| Compound | Symmetry | Case | Theory | Remark | Result |
|---|---|---|---|---|---|
| NbMo11Al4 | Amm2, #38 | neutral missing Mo atom (site 5 of 6), 32-atom cell, from the pure elements | rev-vdW-DF2 | doubtful: it includes the strain energy of another functional's geometry | defect formation energy 3.6 eV |
| In4Se3S | Pm, #6 | - | LDA | - | effective mass of electrons 0.08 m_e |